Simulation summary

At the r2SCAN level, tetragonal ordered Sc0.5Ga0.25Al0.25N (P4/mmm) (at 1.5 GPa) shows a theoretical energy band gap of 0.82 eV.
At the PBEsol level, Zr2AlC (P63/mmc) (on the lattice of Ta2AlC) shows a theoretical energy band gap of 0.00 eV.
At the r2SCAN level, rhombohedral ordered Sr0.5Ca0.5BiO3 (R3) shows a theoretical energy band gap of 2.45 eV.
At the HSE06 level, PbO2 (Pnnm) shows a theoretical energy band gap of 0.36 eV. As measured, PbO2 (β, P42/mnm) has an optical gap of 1.7 eV.
According to PBEsol, tetragonal YInAl2N4 (I-4) (+3% biaxial strain in the (001) plane) has a theoretical energy band gap of 1.65 eV.
According to HSE06, Cs2Mg2Au2Se3S (Cm) has a theoretical energy band gap of 3.12 eV.
At the HISS level, hexagonal ordered Ba0.75Sr0.25GaSi (P-6m2) (-1.5% uniaxial strain along [0001]) shows a theoretical energy band gap of 0.00 eV.
At the HSE06 level, MgAl2O4 spinel shows a theoretical energy band gap of 7.18 eV.
At the HSE06 level, orthorhombic LiCaZn4Ga2Al2 (C222) shows a theoretical energy band gap of 0.00 eV.
At the WC level, cubic BaZrRhAl (F-43m) shows a theoretical energy band gap of 0.00 eV.
According to r2SCAN, tetragonal ordered CuGa0.5Al1.5 (P-4m2) has a theoretical energy band gap of 0.00 eV.
At the TPSSh level, monoclinic La4S2TeSeH4 (C2/m) (+1.6% biaxial strain in the (001) plane) shows a theoretical energy band gap of 2.64 eV.